Relaxed structures from a DFT study of one Re atom on free-standing monolayer 1H-MoSe2 with a vacancy of one Mo and all its six Se neighbours

They can include metastable forms and reference structures, such as a clean host or a free molecule. Learned potentials proposed many of the starting structures, and made any amorphous part.

A slab (Mo26ReSe48, net moment 3 μB), relaxed in r2SCAN+rVV10:
75
Lattice="14.8664 8.5831 0 -14.8664 8.5831 0 0 0 17" pbc="T T F"
Se -1.596 4.603 6.712
Se 1.591 4.603 6.712
Se -4.951 4.744 6.688
Se 4.947 4.744 6.688
Se -8.303 4.812 6.724
Se 8.299 4.812 6.724
Se -3.285 7.608 6.736
Se -0.002 7.586 6.744
Se 3.281 7.608 6.735
Se -10.099 7.685 6.728
Se -6.648 7.663 6.724
Se 6.644 7.663 6.724
Se 10.095 7.686 6.728
Se -8.275 10.522 6.685
Se -4.92 10.535 6.725
Se 4.916 10.535 6.724
Se 8.271 10.522 6.685
Se -1.61 10.569 6.741
Se 1.605 10.569 6.741
Se -3.2 13.502 6.721
Se 3.196 13.501 6.72
Se -0.002 13.743 6.709
Se -11.821 10.297 6.78
Se 11.818 10.296 6.782
Mo -1.363 2.601 8.342
Mo 1.363 2.6 8.342
Mo -4.92 2.84 8.297
Mo 4.915 2.84 8.297
Mo -1.691 14.694 8.349
Mo 1.688 14.694 8.349
Mo -3.282 5.632 8.354
Mo -0.002 5.609 8.381
Mo 3.278 5.632 8.353
Mo -6.617 5.735 8.366
Mo 6.613 5.735 8.365
Mo -9.97 5.794 8.378
Mo 9.966 5.794 8.378
Mo -11.955 8.355 8.401
Mo 11.952 8.352 8.401
Mo -8.343 8.649 8.355
Mo -4.957 8.6 8.37
Mo -1.635 8.598 8.381
Mo 1.631 8.598 8.38
Mo 4.953 8.6 8.37
Mo 8.339 8.649 8.354
Mo -6.603 11.477 8.369
Mo -3.261 11.522 8.373
Mo 3.256 11.522 8.373
Mo 6.599 11.477 8.369
Mo -0.002 11.617 8.381
Re 0 0.456 8.809
Se -1.629 4.514 9.986
Se 1.626 4.515 9.985
Se -4.936 4.711 9.983
Se 4.931 4.711 9.983
Se -8.298 4.814 10.018
Se 8.294 4.815 10.018
Se -3.295 7.589 10.006
Se -0.002 7.573 10.02
Se 3.291 7.589 10.005
Se -10.11 7.739 10.003
Se -6.658 7.669 10.002
Se 6.653 7.669 10.002
Se 10.106 7.74 10.002
Se -8.324 10.532 9.993
Se -4.927 10.533 10.016
Se 4.923 10.533 10.016
Se 8.319 10.532 9.993
Se -1.615 10.567 10.018
Se 1.611 10.567 10.017
Se -3.187 13.51 9.999
Se 3.183 13.51 9.999
Se -0.002 13.777 9.992
Se -13.003 9.612 10.315
Se 13.002 9.61 10.313

A slab (Mo26ReSe48, net moment 3 μB), relaxed in r2SCAN+rVV10:
75
Lattice="14.8664 8.5831 0 -14.8664 8.5831 0 0 0 17" pbc="T T F"
Se 3.028 1.774 6.671
Se 1.585 4.647 6.708
Se -4.971 4.734 6.685
Se 4.909 4.739 6.728
Se 8.276 4.806 6.736
Se -6.692 7.649 6.716
Se -3.324 7.578 6.736
Se -0.033 7.58 6.736
Se 3.266 7.627 6.725
Se -10.162 7.696 6.731
Se 6.633 7.657 6.736
Se -8.352 10.51 6.718
Se -4.981 10.508 6.725
Se -1.659 10.529 6.728
Se 1.58 10.545 6.718
Se 4.887 10.538 6.716
Se 8.273 10.506 6.685
Se 6.526 13.388 6.711
Se -3.241 13.455 6.708
Se 3.112 13.519 6.731
Se -0.031 13.642 6.671
Se -1.607 4.536 6.753
Se 10.127 7.691 6.753
Se 11.934 10.266 6.844
Mo 1.395 2.707 8.318
Mo 9.929 11.423 8.301
Mo -1.655 14.589 8.318
Mo -1.188 2.541 8.406
Mo 4.817 2.811 8.361
Mo -3.314 5.607 8.36
Mo -0.035 5.622 8.382
Mo -6.654 5.723 8.357
Mo 3.253 5.685 8.365
Mo 6.594 5.729 8.373
Mo 9.971 5.786 8.382
Mo 12.063 8.326 8.406
Mo -11.988 8.499 8.35
Mo -8.388 8.609 8.358
Mo -5.002 8.575 8.368
Mo -1.673 8.575 8.373
Mo 1.605 8.599 8.374
Mo 4.93 8.611 8.368
Mo 8.345 8.634 8.36
Mo -6.654 11.461 8.374
Mo -3.306 11.49 8.365
Mo 3.208 11.527 8.358
Mo 6.575 11.469 8.357
Mo -0.035 11.573 8.361
Mo 4.83 14.367 8.354
Mo 1.505 14.698 8.35
Re 14.764 8.632 8.557
Se 2.98 1.77 10.007
Se -1.644 4.48 10.002
Se 1.586 4.609 9.995
Se -4.976 4.703 9.986
Se 4.903 4.734 10.007
Se 8.275 4.806 10.02
Se -6.698 7.641 10.003
Se -3.332 7.567 10.004
Se -0.033 7.581 10.02
Se 3.27 7.623 10.015
Se -10.173 7.698 9.971
Se 6.639 7.67 10.004
Se 10.156 7.751 10.002
Se -8.363 10.5 10.013
Se -4.976 10.507 10.015
Se -1.657 10.537 10.007
Se 4.891 10.548 10.003
Se 8.296 10.525 9.986
Se 1.582 10.56 10.013
Se 6.518 13.393 9.994
Se -3.208 13.472 9.994
Se 3.104 13.528 9.971
Se -0.052 13.685 10.006
Se 13.335 9.458 10.329

A slab (Mo26ReSe48, net moment 1 μB), relaxed in r2SCAN+rVV10:
75
Lattice="14.8664 8.5831 0 -14.8664 8.5831 0 0 0 17" pbc="T T F"
Se -3.48 13.305 6.746
Se -4.947 4.761 6.817
Se -1.591 4.799 6.775
Se 1.574 4.83 6.798
Se 10.006 7.531 6.778
Se -10.081 7.629 6.841
Se 4.941 10.5 6.842
Se 8.28 10.469 6.806
Se 3.345 13.381 6.753
Se 4.831 4.717 6.875
Se 8.126 4.718 6.85
Se -8.253 4.767 6.851
Se -6.695 7.635 6.852
Se 6.612 7.617 6.86
Se -3.329 7.655 6.863
Se -0.022 7.732 6.854
Se 3.265 7.676 6.863
Se -8.424 10.469 6.869
Se -5.055 10.469 6.854
Se -1.667 10.61 6.872
Se 1.577 10.638 6.87
Se -0.053 13.898 6.879
Se 2.956 1.754 6.962
Se 11.847 10.271 7.431
Mo -4.961 2.863 8.416
Mo 11.751 7.895 8.449
Se -0.019 1.041 8.53
Mo 4.779 2.802 8.522
Mo -1.295 3.147 8.504
Mo 1.336 3.111 8.524
Mo -6.605 5.721 8.498
Mo -3.29 5.698 8.488
Mo 3.216 5.749 8.518
Mo 6.517 5.691 8.512
Mo 9.789 5.66 8.511
Mo -0.02 5.823 8.526
Mo -11.782 8.245 8.524
Mo -8.386 8.56 8.512
Mo -5.03 8.575 8.505
Mo 4.95 8.602 8.5
Mo 8.339 8.583 8.473
Mo -1.674 8.665 8.509
Mo 1.616 8.691 8.51
Mo -6.73 11.407 8.517
Mo -3.394 11.443 8.505
Mo 6.619 11.426 8.491
Mo 3.293 11.5 8.5
Mo -0.056 11.674 8.502
Mo -2.088 14.307 8.484
Mo 1.894 14.303 8.51
Mo 4.932 14.299 8.504
Re 0.009 15.859 8.541
Se 2.961 1.755 10.091
Se -4.926 4.71 10.124
Se -3.334 7.637 10.136
Se 6.636 7.642 10.13
Se 8.338 10.48 10.117
Se -1.666 10.614 10.14
Se 1.578 10.647 10.137
Se 6.621 13.339 10.143
Se -0.06 13.88 10.144
Se 4.838 4.726 10.162
Se 8.131 4.728 10.178
Se -1.632 4.785 10.244
Se 1.572 4.833 10.248
Se -10.072 7.614 10.187
Se -6.686 7.62 10.158
Se 10.053 7.618 10.175
Se -0.024 7.745 10.175
Se 3.273 7.689 10.157
Se -8.418 10.463 10.166
Se -5.046 10.466 10.166
Se 4.952 10.503 10.151
Se -3.466 13.326 10.253
Se 3.348 13.372 10.254

A slab (Mo26ReSe48, net moment 3 μB), relaxed in r2SCAN+rVV10:
75
Lattice="14.8664 8.5831 0 -14.8664 8.5831 0 0 0 17" pbc="T T F"
Se 11.581 10.43 6.696
Se -0.027 15.094 6.744
Se 9.926 7.596 6.779
Se 8.208 10.477 6.848
Se -1.645 4.627 6.909
Se -4.996 4.734 6.858
Se -9.996 7.615 6.934
Se -6.644 7.641 6.931
Se -3.32 7.614 6.938
Se 6.535 7.606 6.922
Se 4.84 10.502 6.946
Se 6.562 13.341 6.901
Se 3.159 13.466 6.942
Se 1.567 4.584 7.025
Se 4.87 4.687 6.977
Se 8.248 4.776 6.958
Se -0.042 7.537 7.003
Se 3.224 7.57 6.975
Se -11.822 10.267 7.022
Se -8.323 10.485 6.971
Se -4.944 10.529 6.978
Se -1.637 10.537 7.012
Se 1.546 10.516 7.006
Se -3.201 13.449 6.951
Re 13.915 8.282 8.144
Mo 11.525 8.599 8.357
Mo 9.943 11.357 8.436
Mo -1.882 2.752 8.533
Mo -3.328 5.636 8.538
Mo 8.262 8.586 8.513
Mo 6.571 11.435 8.549
Mo -0.071 5.576 8.642
Mo 3.223 5.643 8.63
Mo -6.633 5.693 8.552
Mo 6.561 5.707 8.593
Mo 9.953 5.793 8.572
Mo -8.29 8.575 8.611
Mo -4.975 8.57 8.594
Mo -1.691 8.557 8.622
Mo 1.596 8.551 8.636
Mo 4.895 8.571 8.595
Mo -10.016 11.346 8.626
Mo -6.638 11.458 8.614
Mo -3.274 11.508 8.638
Mo 3.194 11.478 8.622
Mo 4.931 14.293 8.581
Mo -1.775 14.628 8.606
Mo 1.874 14.825 8.554
Mo 1.499 2.695 8.703
Mo -11.659 8.268 8.65
Mo -0.03 11.486 8.704
Se -0.325 1.335 9.877
Se 0.041 13.687 10.054
Se -4.957 4.626 10.153
Se -1.791 4.558 10.249
Se 8.269 4.822 10.233
Se -3.346 7.548 10.233
Se -6.625 7.59 10.241
Se 6.61 7.647 10.211
Se 10.044 7.792 10.184
Se 4.909 10.512 10.231
Se 8.315 10.472 10.151
Se 6.595 13.319 10.22
Se 3.207 13.488 10.247
Se 1.578 4.61 10.301
Se 4.907 4.701 10.256
Se -0.059 7.545 10.272
Se -9.951 7.561 10.303
Se 3.262 7.585 10.272
Se -11.712 10.262 10.281
Se -8.308 10.477 10.264
Se -4.963 10.504 10.253
Se -1.661 10.495 10.298
Se 1.605 10.493 10.304
Se -3.278 13.49 10.295

A slab (Mo26ReSe48, net moment 3 μB), relaxed in r2SCAN+rVV10:
75
Lattice="14.8664 8.5831 0 -14.8664 8.5831 0 0 0 17" pbc="T T F"
Se -3.088 1.857 6.824
Se 1.589 4.682 6.836
Se -10.029 7.616 6.837
Se -3.307 7.639 6.848
Se -0.013 7.629 6.846
Se 10.057 7.671 6.849
Se 6.604 13.343 6.845
Se 3.247 13.42 6.844
Se -3.192 13.464 6.846
Se 0.081 13.562 6.84
Se -4.932 4.745 6.851
Se -1.627 4.684 6.85
Se 4.898 4.688 6.859
Se 8.287 4.786 6.86
Se -6.641 7.638 6.852
Se 3.294 7.604 6.851
Se 6.63 7.61 6.854
Se -11.926 10.266 6.889
Se -8.36 10.485 6.86
Se -4.964 10.527 6.855
Se 1.639 10.518 6.854
Se 4.959 10.492 6.851
Se 8.32 10.474 6.853
Se -1.638 10.552 6.854
Mo -4.873 2.831 8.5
Mo -1.438 2.805 8.5
Mo 1.345 2.848 8.5
Mo 4.79 2.765 8.5
Mo -6.608 5.712 8.5
Mo -3.292 5.713 8.5
Mo -0.018 5.695 8.5
Mo 3.264 5.674 8.5
Mo 6.588 5.688 8.5
Mo 9.988 5.767 8.5
Re 14.129 8.165 8.5
Mo -11.746 8.298 8.5
Mo -8.329 8.579 8.5
Mo -4.97 8.598 8.5
Mo -1.654 8.608 8.5
Mo 1.641 8.582 8.5
Mo 4.96 8.568 8.5
Mo 8.315 8.574 8.5
Mo 11.803 8.61 8.5
Mo -6.651 11.45 8.5
Mo 6.635 11.436 8.5
Mo -3.283 11.506 8.5
Mo 0.016 11.528 8.5
Mo 3.293 11.464 8.5
Mo 4.927 14.3 8.5
Mo -1.51 14.502 8.5
Mo 1.744 14.534 8.5
Se -4.932 4.745 10.149
Se -1.627 4.684 10.15
Se 4.898 4.689 10.141
Se 8.287 4.786 10.139
Se -6.641 7.638 10.148
Se 3.294 7.604 10.149
Se 6.63 7.61 10.146
Se -11.926 10.266 10.111
Se -8.36 10.485 10.14
Se -4.964 10.527 10.144
Se 1.639 10.518 10.146
Se 4.959 10.492 10.149
Se 8.32 10.474 10.147
Se -1.638 10.552 10.145
Se -3.087 1.857 10.176
Se 1.589 4.682 10.164
Se -10.029 7.616 10.163
Se -3.307 7.639 10.152
Se -0.013 7.629 10.154
Se 10.056 7.671 10.151
Se 6.604 13.343 10.155
Se 3.247 13.42 10.156
Se -3.192 13.464 10.153
Se 0.081 13.562 10.16

A slab (Mo26ReSe48, net moment 3 μB), relaxed in r2SCAN+rVV10:
75
Lattice="14.8664 8.5831 0 -14.8664 8.5831 0 0 0 17" pbc="T T F"
Se 2.956 1.706 6.709
Se -1.615 4.574 6.729
Se 1.566 4.597 6.722
Se -4.984 4.735 6.685
Se 4.901 4.685 6.741
Se 8.288 4.785 6.743
Se -10.102 7.641 6.722
Se -6.673 7.635 6.724
Se -3.321 7.573 6.724
Se -0.025 7.566 6.725
Se 3.276 7.57 6.724
Se 6.627 7.617 6.735
Se 10.075 7.657 6.712
Se -8.359 10.484 6.741
Se -4.956 10.513 6.735
Se -1.642 10.503 6.688
Se 1.608 10.482 6.685
Se 4.898 10.503 6.724
Se 8.275 10.492 6.688
Se 6.54 13.361 6.725
Se -3.198 13.48 6.712
Se 3.154 13.48 6.729
Se -3.015 1.777 6.782
Se 0.032 13.666 6.783
Mo 11.924 8.457 8.343
Mo 9.94 11.416 8.298
Mo -0.009 11.482 8.298
Mo -1.581 14.681 8.343
Mo -1.265 2.633 8.402
Mo 1.289 2.694 8.35
Mo 4.797 2.769 8.382
Mo -3.328 5.613 8.355
Mo -0.042 5.631 8.378
Mo 3.251 5.639 8.373
Mo -6.648 5.706 8.369
Mo 6.595 5.693 8.38
Mo 10.001 5.774 8.38
Mo -11.889 8.352 8.35
Mo -8.357 8.578 8.373
Mo -4.979 8.57 8.37
Mo -1.667 8.565 8.366
Mo 1.618 8.556 8.369
Mo 4.932 8.569 8.37
Mo 8.341 8.602 8.353
Mo -6.638 11.448 8.38
Mo 6.584 11.44 8.366
Mo -3.246 11.505 8.354
Mo 3.197 11.477 8.355
Mo 4.857 14.314 8.379
Mo 1.648 14.754 8.402
Re 14.462 8.349 8.81
Se 2.928 1.69 9.994
Se -1.657 4.537 10.003
Se 1.566 4.582 10
Se -4.969 4.688 9.993
Se 4.901 4.691 10.018
Se 8.299 4.791 10.02
Se -10.115 7.648 10
Se -6.668 7.63 10.016
Se -3.323 7.562 10.002
Se -0.03 7.57 10.018
Se 3.274 7.577 10.016
Se 6.639 7.635 10.005
Se 10.133 7.73 9.986
Se -8.353 10.481 10.018
Se -4.935 10.515 10.005
Se -1.623 10.533 9.983
Se 1.576 10.518 9.993
Se 4.888 10.507 10.002
Se 8.31 10.494 9.983
Se 6.541 13.355 10.018
Se -3.105 13.493 9.986
Se 3.102 13.462 10.003
Se -1.831 1.096 10.315
Se 0.033 15.032 10.315
